DFT results

| Crystal | System | Theory | Remark | Result |
|---|---|---|---|---|
| α-cristobalite SiO₂(101) slab with single (Q3) silanols at a coverage of 4.9 nm⁻² | C atom (bonded to 3 H and Al; one of 2 alike) of intact adsorbed AlMe2F, coverage 0.61 per nm² | r2SCAN ΔSCF on r2SCAN+rVV10 geometries | its lab check passed, but had no case like this | C 1s BE (vs. E_vac of the adsorbate-free surface, one-point calibration to experiment) 288.80 eV |
| aminated monoclinic HfO2(001), with 3.8 bridging NH2 and 3.8 bridging OH per nm² | C atom (bonded to 3 H and C) of intact adsorbed acetic acid, coverage 0.95 per nm² | r2SCAN ΔSCF on r2SCAN+rVV10 geometries | its lab check passed, but had no case like this; the surface is metastable, as it has a lower form; at best metastable, as a reacted form is lower; a bond of the surface opens | C 1s BE (vs. E_vac of the adsorbate-free surface, one-point calibration to experiment) 289.72 eV |
| bare Ru(0001) | C atom (in CH3Al; bonded to 3 H and Al) of reacted AlMe2Cl (split into CH3Al (on Ru), CH3 (on Ru) and Cl (on Ru)), coverage 0.99 per nm² | RPBE ΔSCF on r2SCAN+rVV10 geometries | its lab check passed, but had no case like this; other products may be lower | C 1s core-electron binding energy (CEBE) from EF on a scale anchored to one measured line 283.50 eV |
| hydroxylated α-Al₂O₃(0001) termination with 15.3 μ-OH/nm² | C atom (in C3H7Cl2Si; bonded to 3 H and C) of the adsorbed product of the step O-H* + Si(nPr)Cl3 → O-Si(nPr)Cl2* + HCl, coverage 0.73 per nm² | PBEsol ΔSCF on r2SCAN+rVV10 geometries | its lab check passed, but had no case like this; the product may have lower forms | C 1s BE (vs. E_vac of the adsorbate-free surface, one-point calibration to experiment) 289.05 eV |
| dimerized Si(100) (2×1) with a monolayer of Cl, one on each dimer atom | C atom (in C4H10AlO; bonded to 3 H and C; one of 2 alike) of reacted AlMe2(OiPr) (split into C4H10AlClO (with Cl from the slab, with no bond to the surface) and CH3 (on Si)), coverage 0.85 per nm² | PBEsol ΔSCF on r2SCAN+rVV10 geometries | its lab check passed, but had no case like this; other products may be lower | C 1s BE (vs. E_vac of the adsorbate-free surface, one-point calibration to experiment) 289.44 eV |
| bare Mo(110) | C atom (bonded to 3 C) of intact adsorbed Pt(MeCp)Me3, coverage 0.89 per nm² | PBEsol ΔSCF on r2SCAN+rVV10 geometries | its lab check passed, but had no case like this; partly dissociated, with a bond stretched by over 18% | C 1s core-electron binding energy (CEBE) from EF on a scale anchored to one measured line 283.99 eV |
| a-InGaZnO₄ with OH coverage of 6.9 nm⁻² | C atom (bonded to 2 O and C) of intact adsorbed acetic acid, coverage 0.86 per nm² | r2SCAN ΔSCF on r2SCAN+rVV10 geometries | its lab check passed, but had no case like this; one small patch, and a learned potential made the glass; the surface is metastable, as it has a lower form; less sure, as electrons probably drifted into a level that the hole pulls down | C 1s BE (vs. E_vac of the adsorbate-free surface, one-point calibration to experiment) 294.14 eV |